## tetragonal hafnium silicate (space group #141), substitutional Ti impurity at the Hf site
r2SCAN with HSE06 band edges results
remark: less sure for a partly filled d or f shell; the host's gap may be too narrow; this method missed its lab check
(0/-) acceptor level above the valence band: 4.17 eV
(0/-) acceptor level below the conduction band: 3.07 eV
(-/2-) double acceptor level above the valence band: 6.32 eV
(-/2-) double acceptor level below the conduction band: 0.93 eV

## Mo self-diffusion along the Σ7 (321)[-111] symmetric tilt grain boundary in bcc Mo
PBEsol results
remark: the same calculation in r2SCAN missed its lab check
V_Mo formation energy: 1.61 eV
Mo self-interstitial formation energy: 1.70 eV

## N vacancy near the interface of Si₃N₄ on polar GaN surfaces, Si₃N₄/GaN interface #1 (Ga-polar, (0001)), 5.1 Å on the amorphous Si₃N₄ side, bonded to 3 Si, E_F at the valence-band top of GaN, N₂ molecules as reference
r2SCAN results
remark: one site in one model; includes a wider rearrangement of the stack; not checked against measurements
formation energy for a defect charge of +1: -2.23 eV
formation energy for a defect charge of 0: -0.28 eV
formation energy for a defect charge of -1: 2.11 eV

## clean Ru(0001), reaction [C2H5O]* + Hf(MeCp)2Me(OMe) → Me* + [C2H5O]Hf(MeCp)2(OMe) (Hf(MeCp)2Me(OMe) = methoxo(methyl)bis(methylcyclopentadienyl)hafnium) at a full inhibitor layer of ethanol (bound by EtOH → C2H5O* + ½ H2; 5.7 per nm²), less one molecule per cell,, in-plane cell area 1.57 nm²
r2SCAN+rVV10 results
remark: not checked against measurements; the separated products may be too high
reaction energy including product desorption, relative to the separated reactants: 0.36 eV

## the gas-phase dissociation InHCl⁻ → InCl + H⁻
ωB97M-V//ωB97X-D3(BJ) results
remark: not checked against measurements
dissociation energy D_0: 2.24 eV

## silicon-rich hydrogenated amorphous silicon nitride (SiN:H) with 13% H (modelled as Si52N56H16), reaction Si-H + HF → Si-F + H2 of one molecule with one Si-H bond, at one 1.48 Å bond picked as typical, with the attacked Si bonded to 1 H, 2 N and 1 Si, and the leaving H to 1 Si
PBE0-D3(BJ) on r2SCAN+rVV10 geometries results
remark: the glass is a bond-switching model
calculated HOMO–LUMO gap at Γ of the initial molecule-free cell: 4.09 eV
calculated Γ-point band gap of the supercell in the pre-reaction complex: 4.07 eV
calculated supercell bandgap at the Γ point in the transition state: 4.07 eV
calculated zone-centre energy gap of the cell at the product geometry: 4.14 eV

## hydroxylated monoclinic HfO2(-111), with 2.3 terminal OH and 2.3 bridging OH per nm², reaction O-SiMe2(NMe2)* + H2O → O-SiMe2(OH)* + HNMe2 (co-reactant's ligand exchange; following O-H* + SiMe2(NMe2)2 → O-SiMe2(NMe2)* + HNMe2; the grafted Si is bonded to one O of the surface), 1.31 nm² cell
r2SCAN+rVV10 results
TS bond length of the Si–N bond that is cleaved: 1.90 Å
lower bound on the size of the imaginary frequency along the reaction coordinate at the TS: 320 cm-1

## Ti-substituted SrTiO₃ perovskite (1 Ti replacing Sr, 1 Sr vacancy, 8-f.u. cell), zero-stress geometry in P1, lowest-energy atomic arrangement found, axes chosen so that a_pc ≤ b_pc ≤ c_pc
PBEsol on r2SCAN+rVV10 geometries results
remark: not checked against measurements; functionals give different space groups
average oxygen Born charge along a: -2.95 e
mean oxygen dynamical effective charge along the b axis: -3.03 e
average c-axis Born charge of oxygen: -2.61 e

## Si–N scission by HF(aq) at Si(OH)₂-NH in cyclo-Si(OH)₂NH(SiH₂NH)₃ (Si3N4 cluster model), with 3 extra explicit water molecules and 1 M etchant, via an associative route
ωB97M-V/SMD//B3LYP-D4 results
remark: this method missed its lab check; ωB97M-V's Si-N barriers are far below those from measured etch rates
ΔG‡ component at 25 °C from the electronic energy in vacuum: 5.0 kJ mol⁻¹
implicit-solvent correction to the activation free energy at 25 °C: -20.2 kJ mol⁻¹
zero-point energy contribution to the Gibbs free energy of activation at 25 °C: 12.3 kJ mol⁻¹
thermal enthalpy part of the Gibbs energy barrier at 25 °C: 1.5 kJ mol⁻¹
−TΔS contribution to ΔG‡ at 25 °C: 46.4 kJ mol⁻¹

## gaseous Al(SH)3, name: tris(sulfanyl)aluminium
binary-encounter-Bethe (BEB) theory on Hartree-Fock orbitals with an ωB97M-V threshold results
remark: not checked against measurements
total electron ionization cross section at 12 eV: 0.821 Å²
total electron ionization cross section at 15 eV: 3.04 Å²
total electron ionization cross section at 20 eV: 6.83 Å²
total electron ionization cross section at 30 eV: 11.3 Å²
total electron ionization cross section at 50 eV: 14.3 Å²
total electron ionization cross section at 70 eV: 14.4 Å²

## SiO₂/GaN(11̄00) stack, Si atom (bonded to 4 O at 1.61 to 1.63 Å; 3.7 Å into the amorphous SiO2 from the interface) in a stack
HSE06 results
remark: one small model of the interface
net charge on Si from ground-state IAO population analysis: 1.85 e

## third transition state in the aqueous cleavage of the Ti-N bond of Ti(NH2)3-NHTi(NH2)3 (a cluster model of a nitrogen-rich nitride of Ti) by H2O2 (keeping its O-O bond), 3 further explicit waters, etchant at 1 mol/L, a path on which the metal first binds the new group; at this point: Ti-N breaks
B3LYP-D4/C-PCM results
d(Ti–N) for the bond to the leaving group: 2.787 Å
magnitude of the imaginary vibrational frequency: 121 cm-1

## H-covered 4H-SiC(0001) with bilayer steps, reaction SiCl2(g) + H* → SiHCl2* (insertion in a surface bond) at a surface C atom at a step's edge, 2.62 nm² cell
rev-vdW-DF2//r2SCAN+rVV10 results
remark: not checked against measurements
activation barrier from the adsorbed state: 2.12 eV
E_TS − E(separated reactants): 1.69 eV
reverse barrier: 2.73 eV
overall barrier height, largest energy difference between any state and a later, higher one: 2.12 eV

## the reaction SiI3N(C(CH3)(NCH3))(CH3)* → SiI2N(C(CH3)(NCH3))(CH3)* + I* on Co/Si-terminated CoSi(100)
rev-vdW-DF2 results
remark: not checked against measurements; a lower, chelated state may have been missed
Δ_rE for separately adsorbed species: -1.83 eV

## diamond (carbon), substitutional Mg, charge -1, spin 1/2, about C3v symmetry, nucleus: Mg with 12 C at 1.83 to 2.57 Å, part of the defect, 1.88 Å from the atom with the most spin
r2SCAN on HSE06 geometries results
C_Q(²⁵Mg): 28.9 MHz
N↑ − N↓ in the atom's Voronoi cell: 0.060 electrons

## B-doped wurtzite GaN with B on 4.17% of cation sites, (0001) film, equibiaxial strain +2%, one SQS realization, cell contents Ga₄₆B₂N₄₈
r2SCAN+rVV10 results
remark: the same calculation in HSE06 missed its lab check
calculated band-gap energy (counting any defect levels): 2.24 eV

## clean Ir(111), surface Ir atom (bonded to 9 Ir, and to Cl and Al of the adsorbate; 0.1 Å above the adsorbate-free surface's top heavy atom) beside intact adsorbed AlMeCl2, adsorbed at a surface density of 0.98 × 10¹⁴ per cm²
PBEsol ΔSCF on r2SCAN+rVV10 geometries results
remark: its lab check passed, but had no case like this
Ir 4f7/2 binding energy (referenced to the Fermi level, calibrated to one measured line): 60.58 eV
Ir 4f7/2 chemical shift referenced to the substrate's own Ir 4f7/2 line: -0.23 eV

## a-SiO₂ slab with 4.1 surface OH per nm², reaction O-H* + HfCl4 → O-HfCl3* + HCl at a full inhibitor layer of methanesulfonic acid (bound by MeSO3H + OH* → CH3SO3* + H2O; 3.4 per nm²), in-plane cell area 1.45 nm²
optB88-vdW//r2SCAN+rVV10 results
remark: not checked against measurements; one patch of a glass that a learned potential made; the slab has a lower form
energy of the transition state with respect to the separated reactants: 0.37 eV
E_a from the adsorbed state: 1.64 eV
increase in TS energy caused by the inhibitor, relative to the uninhibited surface, each at its best site: 1.06 eV
energy change of reaction from isolated reactants to adsorbed products: 0.31 eV
reaction energy including product desorption, relative to the separated reactants: -0.20 eV

## the reaction Ta(HF)NF2* → TaNF2* + HF* on N-terminated ε-TaN(10-11)
optB88-vdW//rev-vdW-DF2 results
remark: the same calculation in rev-vdW-DF2 missed its lab check; freeing the products takes more than this barrier; a reactant or product has no intact minimum; further bonds break past the saddle
activation barrier relative to the adsorbed reactant: 0.10 eV

## aqueous-phase reaction between H₂O and GeH(OH)₃ forming H₂ and Ge(OH)₄, undissociated solutes at 1 mol L⁻¹ in pure water, no explicit solvent molecules
DLPNO-CCSD(T)/CBS//B3LYP-D4 plus ωB97M-V/SMD solvation results
remark: checked against only a few measurements
ΔG of reaction (25 °C): -14.0 kJ mol⁻¹

## diffusion of the interstitial C along the Σ3 (111)[1-10] symmetric tilt grain boundary in CsCl-type RuAl
r2SCAN results
remark: not checked against measurements
energy of the defect at the boundary minus that of the same defect in bulk RuAl: 0.38 eV

## CuAu-type In₀.₅Ga₀.₅As, substitutional Pt impurity at the Ga site, total magnetic moment 0 μB for q = +1 and 1 μB for q = 0
HISS results
remark: the spin is unsure; such values missed their lab check
spectral width of the emission at T = 0 K (e⁻ capture, initial q = +1): 0.10 eV

## diamond cubic silicon (space group #227), pair made of the Si self-interstitial and substitutional In, charge 0, spin 1/2, about Cs symmetry, nucleus: Si with 6 Si at 2.46 to 2.80 Å and 1 In at 2.52 Å, part of the defect and with the most spin
r2SCAN on HSE06 geometries results
remark: probably depends on the cell's size
N↑ − N↓ in the atom's Voronoi cell: 0.156 electrons

## gas-phase dissociation SiPhCl3 → SiCl3 + Ph
PBE0-D3(BJ)//ωB97X-D3(BJ) results
remark: not checked against measurements
bond dissociation energy D_0: 4.21 eV

## HfO₂:In,Ta (3.12 and 3.12 cat%, respectively) in the monoclinic P21/c phase, σ = 0, single SQS configuration, Hf₃₀InTaO₆₄
HSE06 on r2SCAN+rVV10 geometries results
remark: not checked against measurements
calculated band-gap energy (counting any defect levels): 5.26 eV

## low-density amorphous InGaZnO₄ (5.53 g/cm³), O atom (bonded to 2 Ga and 1 Zn; 3.66 Å from the defect) at interstitial H (charge +1; as a hydroxyl; nearest metals Zn at 2.5 Å, In at 2.6 Å, In at 2.6 Å, In at 2.7 Å and Ga at 2.9 Å)
r2SCAN results
remark: such values missed their lab check; a learned potential made the glass
¹⁷O quadrupole coupling C_Q (eQV_zz/h): 5.67 MHz
quadrupole asymmetry parameter η: 0.14

## clean NiSi(010) surface (indexed in Pnma with b as the shortest axis), surface Ni atom (bonded to 4 Si, and to 2 C of the adsorbate; 0.3 Å above the adsorbate-free surface's top heavy atom) beside intact adsorbed thiophene, adsorbed at a surface density of 0.89 × 10¹⁴ per cm²
PBEsol ΔSCF on r2SCAN+rVV10 geometries results
remark: its lab check passed, but had no case like this; the thin slab distorts; the surface is metastable, as it has a lower form; its calibration, in a metal, may not carry over
Ni 2p3/2 binding energy (referenced to the Fermi level, calibrated to one measured line): 853.19 eV

## the gas-phase dissociative ionization e⁻ + IrClBr2 → IrClBr + Br⁺ + 2 e⁻
PBE0-D3(BJ)//ωB97X-D3(BJ) results
remark: not checked against measurements
reaction threshold energy from thermochemistry at 0 K: 13.90 eV

## HfF4(100), reaction Hf* + F* + HI(g) → HfI* + HF(g) at a top Hf atom (originally bonded to 6 F), 1.52 nm² cell
rev-vdW-DF2//r2SCAN+rVV10 results
remark: not checked against measurements
ΔE of ligand uptake: 0.42 eV

## Mg/Ta co-substituted anatase TiO₂ with 4 Mg and 8 Ta on the Ti sublattice per 12 f.u., most stable of the configurations tested, unstressed
r2SCAN+rVV10 results
remark: this method missed its lab check; these methods wrongly put other TiO2 phases below rutile
ΔE vs. rutile: 117.2 meV per formula unit

## the reaction SiH2N(CH3)2* → N(CH3)2* + SiH2* on Si-terminated MnP-type RhSi(011) (axes b < a < c)
rev-vdW-DF2 results
remark: not checked against measurements
Δ_rE for separately adsorbed species: 0.59 eV

## 2H-tungsten diselenide, substitutional Pd impurity at the W site
r2SCAN+rVV10 with HSE06 band edges results
highest stable charge state: 1 e